Calculated properties

Within SevenNet-0 (machine-learned potential), Sn5Si2C in P3m1 (remark: doubtful: it relaxed to a cell whose proportions differ from the given one's by over 8%; without LO-TO splitting) is found to have a highest zone-center phonon of 701 cm-1.

La4O in No. 221 was studied in r²SCAN+rVV10, where its density of states within about 0.2 eV of the Fermi level equals 1.135 states/eV per atom.